1. m-HfO₂, Ba substitutional on Hf adjacent to a Ba substitutional on Hf, in its lowest form at each charge: DD-r2SCAN (remark: not checked against measurements) minimum principal component of the elastic dipole tensor, charge state -4, Fermi level at the valence band maximum (positive for expansion) 13.9 eV, intermediate principal double-force moment of the defect (elastic dipole, positive = expansive), charge -4, Fermi level at the top of the valence band 46.9 eV, largest elastic dipole eigenvalue at charge -4, Fermi energy at the valence-band maximum (positive if the lattice expands) 51.5 eV